Computed values

compound & space group & case & method & remark & result \\
\hline
Si(111), with one H on each top Si atom & - & band of the rock of CH3 bonded to C (mixed with the C-C stretch of CH3 bonded to C; the higher in wavenumber of 2 such; 3 modes per cell) at the reacting site after the step Si-H* + Hf(NEtMe)4 → Si-Hf(NEtMe)3* + HNEtMe, 1.2 nm² cell & rev-vdW-DF2 & not checked against measurements; the product may have lower forms & IR intensity per cell with the field normal to the surface 0.5 km/mol \\
bare Mo(110) slab & - & MoO2Cl2 adsorbed on a full inhibitor layer of benzenethiol (bound by PhSH → C6H5* + S* + ½ H2; 2.0 per nm²), less one molecule per cell,, 1.54 nm² surface unit cell & rev-vdW-DF2//r2SCAN+rVV10 & not checked against measurements & energy of molecular adsorption, with negative values meaning bound -4.73 eV \\
zinc-blende GeSi & - & Er$_{\mathrm{Si}}$ center, 1×10²⁰ cm⁻³ of off-center erbium in the +1 charge state, ordered host model, no scattering by free electrons or holes & HSE06 (partly with r2SCAN force constants) + T-matrix and Boltzmann transport & the same calculation in r2SCAN missed its lab check on dopants that give free carriers; rough, as its electronic state depends on the k-points; the real, disordered material conducts heat much less well & mean phonon-defect scattering rate at 0.5 THz (mass perturbation only) 0.037 ns⁻¹; mean phonon-defect scattering rate at 1 THz (mass perturbation only) 0.78 ns⁻¹; mean phonon-defect scattering rate at 1.5 THz (mass perturbation only) 7.3 ns⁻¹; mean phonon-defect scattering rate at 2 THz (mass perturbation only) 89 ns⁻¹; mean phonon-defect scattering rate at 3 THz (mass perturbation only) 57 ns⁻¹; mean phonon-defect scattering rate at 4 THz (mass perturbation only) 34 ns⁻¹ \\
gaseous nHexNH2 & - & name: hexylamine & CCSD(T)//ωB97X-D3(BJ) & - & IP_vert 9.45 eV; IP_ad 8.61 eV \\
gas-phase dissociative electron attachment e⁻ + Y(MeCp)2 → Y(MeCp) + MeCp⁻ & - & - & B2GP-PLYP-D3(BJ)//ωB97X-D3(BJ) & not checked against measurements; a ground state's spin is unsure & minimum energy thermochemically required for the reaction at 0 K 2.54 eV \\
rutile-phase TiO$_{2}$ containing 2 Y in place of Ti and 1 vacant O site per 8 formula units & - & lowest-energy configuration found, (110) film under +2% biaxial strain, space group Imm2 & r2SCAN+rVV10 & not checked against measurements; for one orientation of the dopants & mean distance between titanium and its coordinating neighbours 1.925 Å; shortest nearest-neighbour bond length at Ti sites 1.766 Å; Ti-site ECoN 4.9; maximum Ti displacement from the ideal position 0.44 Å; mean distance between yttrium and its coordinating neighbours 2.258 Å; shortest nearest-neighbour bond length at Y sites 2.231 Å \\
OZn & - & Mg$_{\mathrm{Zn}}$–Li$_{\mathrm{i}}$ pair, charge +1, atom: O with 1 Li at 1.93 Å, 1 Mg at 2.00 Å and 3 Zn at 2.03 to 2.06 Å, 1.9 Å from the defect & r2SCAN ΔSCF & such values missed their lab check & O 1s core-electron binding energy shift (ΔCEBE) relative to the pristine lattice 0.55 eV; O 1s BE shift due to initial-state effects, relative to the perfect lattice 0.39 eV; final-state term of the O 1s CLS (referenced to the defect-free bulk) 0.16 eV \\
Al3Li & Pm-3m & interstitial Al, in an open site, not as a dumbbell, lowest such form found & PBEsol + dilute-defect thermodynamics & not checked against measurements & Arrhenius formation energy at 300 °C at exact stoichiometry 2.56 eV; apparent defect formation energy at 300 °C, 0.2 at.% excess Al 2.55 eV; apparent defect formation energy at 300 °C, 0.2 at.% excess Li 2.58 eV \\